Relaxed structures from a DFT study of a free-standing (100) film of 8 cation layers cut from tetragonal (P42/nmc) Hf0.5Zr0.5O2; indexed on a 3.6 × 3.6 × 5.2 Å cell, Hf and Zr in alternate planes, at -3% biaxial strain, bare

They can include metastable forms, forms that only their symmetry keeps from distorting, and reference structures, such as a clean host or a free molecule. Many lattices were held, and may come from another functional. Learned potentials proposed many of the starting structures, and made any amorphous part.

A film (8 Hf, 32 O and 8 Zr atoms), relaxed in r2SCAN+rVV10:
48
Lattice="5.0251 0 0 0 6.9453 0 0 0 28.5" pbc="T T F"
O 3.428 5.618 7.019
O 1.329 2.06 7.451
O 3.744 2.211 7.646
Hf 2.582 0.391 7.835
Zr 2.595 3.976 7.79
O 1.198 5.723 7.91
Hf 0.097 2.158 9.113
O 3.96 0.235 9.335
O 3.952 4.122 9.433
O 1.456 3.678 9.554
O 1.491 0.69 9.684
Zr 0.394 5.665 9.712
O 4.286 2.115 11.116
O 1.87 5.59 11.104
Hf 2.978 3.915 11.322
Zr 2.833 0.489 11.424
O 4.297 5.82 11.58
O 1.858 2.322 11.823
O 1.476 0.224 13.096
Zr 0.324 2.282 13.144
O 3.999 3.837 13.097
O 3.951 0.685 13.414
O 1.43 4.201 13.501
Hf 0.05 5.69 13.516
Hf 2.595 0.574 14.981
O 1.216 2.065 14.991
O 3.719 5.581 15.081
Zr 2.326 3.982 15.349
O 3.672 2.426 15.403
O 1.169 6.041 15.399
O 0.791 3.942 16.671
O 3.377 0.443 16.917
Zr 4.842 5.776 17.073
Hf 4.695 2.351 17.175
O 0.78 0.676 17.39
O 3.389 4.151 17.382
Zr 2.255 0.601 18.784
O 1.155 5.576 18.812
O 1.191 2.588 18.943
O 3.721 2.143 19.065
O 3.712 6.031 19.164
Hf 2.55 4.109 19.383
O 1.449 0.544 20.586
Zr 0.054 2.29 20.708
Hf 0.064 5.876 20.663
O 3.927 4.055 20.852
O 1.317 4.206 21.045
O 4.246 0.649 21.481

A film (8 Hf, 32 O and 8 Zr atoms), relaxed in r2SCAN+rVV10:
48
Lattice="5.0251 0 0 0 6.9453 0 0 0 29.7" pbc="T T F"
O 1.912 2.67 6.985
O 1.369 5.828 7.842
Hf 2.438 0.894 7.864
O 3.774 6.203 7.94
Zr 2.605 4.188 8.129
O 3.766 2.274 8.516
O 1.149 1.056 9.289
Zr 0.148 6.004 9.48
O 1.29 3.899 9.716
O 3.813 4.401 9.957
Hf 4.851 2.419 10.187
O 3.996 0.497 10.52
O 1.494 6.084 11.119
Hf 2.327 4.222 11.621
O 1.265 2.16 11.809
O 3.735 2.651 11.945
Zr 2.675 0.548 12.066
O 3.534 5.575 12.563
O 1.023 4.327 13.159
Zr 0.17 2.369 13.621
O 1.226 0.292 13.785
O 3.764 0.801 13.913
Hf 4.836 5.708 14.111
O 4.017 3.782 14.57
O 1.504 2.473 15.132
Hf 2.323 0.547 15.591
O 1.251 5.456 15.79
O 3.737 5.962 15.915
Zr 2.682 3.886 16.08
O 3.534 1.929 16.543
O 1.021 0.681 17.14
Zr 0.16 5.709 17.636
O 1.221 3.605 17.756
O 3.775 4.097 17.893
Hf 4.838 2.034 18.081
O 4.004 0.172 18.582
O 1.481 5.759 19.183
Hf 2.336 3.838 19.515
O 1.299 1.856 19.745
O 3.8 2.356 19.985
Zr 2.659 0.253 20.221
O 3.661 5.2 20.409
O 1.255 3.981 21.189
Zr 0.091 2.067 21.572
O 1.259 0.054 21.759
Hf 4.949 5.361 21.836
O 3.878 0.428 21.859
O 4.422 3.586 22.715
